First-principles data

We ran rVV10 on CaPb2Br6 [C2/m] and found that its lowest optical phonon at the zone centre (negative if imaginary) is 29.65 cm⁻¹. We ran LAK on the (100) surface of MgZn2S3 [Cmc21] (5.8 Å film) (remark: doubtful: it includes the strain energy of another functional's geometry) and found that its surface energy is 0.56 J/m². We ran rVV10 on a neutral Ti-on-Zr antisite (site 2 of 2) in Zr2TiSn2Se10 [P3m1] (45-atom cell) and found that its calculated gap between filled and empty levels is 0.000 eV. We ran DFT (PBEsol) on ZnNi6Hf [P-6m2, hexagonal] and found that its density of states within about 0.4 eV of the Fermi level is 1.079 states/eV per atom, its spin polarisation near the Fermi level is -7.06 %, its shear modulus (Hill average) is 63.13 GPa, its Young's modulus (Hill average) is 170.9 GPa, its elastic constant C11 is 276.2 GPa and its elastic constant C12 is 164.2 GPa. We ran DFT-LDA on a neutral selenium-on-sulfur antisite (next to 4 Mg) in Cd3Mg3S2Se4 [P3m1, trigonal] (36-atom cell, from the pure elements) (remark: doubtful: it includes the strain energy of another functional's geometry) and found that its defect formation energy is 0.38 eV. When Ni5Pd2Pt2 (100) [C2/m, monoclinic] (10.4 Å film) is calculated with r2SCAN meta-GGA, the surface energy is 2.16 J/m². We ran TM on W12V14Ti [I4/mmm, tetragonal] and found that its density of states within about 0.4 eV of the Fermi level is 1.076 states/eV per atom. When the (110) surface of La4SbSe2S [Imma] (6.1 Å film) is calculated with r2SCAN meta-GGA, the surface energy is 0.54 J/m².